First-principles data

BaRh2In (10-10) (space group R-3m), film thickness 8.0 Å
functional: r²SCAN
γ_surf: 1.13 J m⁻²

ordered In0.6Al0.4As0.8Sb0.2 (010) (space group Imm2), film thickness 6.4 Å
functional: PET-OMAD-S (machine-learned potential)
γ_surf: 0.61 J m⁻²

Sc6Se2S3 (010) (space group C2/m), film thickness 16.4 Å
functional: r²SCAN
γ_surf: 1.04 J m⁻²

LaIrSn3 (100) (space group I4mm), film thickness 4.8 Å
functional: optB88-vdW
remark: doubtful: it includes the strain energy of another functional's geometry
γ_surf: 0.69 J m⁻²

stannite Ag2CdGeSe4 (100), film thickness 8.8 Å
functional: PBEsol
γ_surf: 0.55 J m⁻²

ThZrTiO6 (010) (space group Cm), film thickness 5.8 Å
functional: r²SCAN+rVV10
remark: doubtful: it includes the strain energy of another functional's geometry
γ_surf: 1.28 J m⁻²

CaScBi2 (10-10) (space group R-3m), film thickness 12.2 Å
functional: SevenNet-l3i5 (machine-learned potential)
γ_surf: 0.71 J m⁻²

Ti2NbSb (110) (space group P4/mmm), film thickness 7.3 Å
functional: r²SCAN+SOC
γ_surf: 1.46 J m⁻²

Ti2GaGe3 (110) (space group Amm2), film thickness 7.7 Å
functional: PBEsol
γ_surf: 1.49 J m⁻²

HfNiP (space group P63/mmc), (11-20) surface, 7.4 Å film
functional: MS-PBEl
remark: doubtful: it includes the strain energy of another functional's geometry
γ_surf: 2.13 J m⁻²

V5Cr4Ni (space group P4/mmm), (101) surface, 8.5 Å film
functional: PET-OMat-S (machine-learned potential)
γ_surf: 2.92 J m⁻²

V6Mo (11-20) (space group R-3), film thickness 16.7 Å
functional: LDA (VWN)
remark: doubtful: it includes the strain energy of another functional's geometry
γ_surf: 3.22 J m⁻²

ordered Cs0.5K0.5ZnAs (11-20) (space group P-3m1), film thickness 4.2 Å
functional: HSE06
γ_surf: 0.33 J m⁻²

ZrIrSi (100) (space group Pnma), film thickness 9.8 Å
functional: HSE06
remark: doubtful: it includes the strain energy of another functional's geometry
γ_surf: 2.66 J m⁻²

ScZrRh2 (110) (space group Fm-3m), film thickness 11.4 Å
functional: rev-vdW-DF2
remark: doubtful: it includes the strain energy of another functional's geometry
γ_surf: 1.68 J m⁻²

AgSbSe3 (space group C2/m), (100) surface, 13.6 Å film
functional: MS1
remark: doubtful: it includes the strain energy of another functional's geometry
γ_surf: 0.21 J m⁻²